First-principles data

LAK on r2SCAN geometries predicts that an In atom (bonded to 5 O and 1 H; to 6 O without the defect; 1.96 Å from the defect) at an O vacancy holding one H (charge +1; as H on metal; the missing O was bonded to 2 Ga and 1 Zn; nearest metals Ga at 1.8 Å, Ga at 2.0 Å, Zn at 2.7 Å, Zn at 2.9 Å and Zn at 3.2 Å) in amorphous InGaZnO$_{4}$ generated with a cooling rate of 3 K/ps (remark: such values missed their lab check, which had only other elements; a learned potential made the glass) has an indium-115 quadrupolar coupling C_Q of -154 MHz.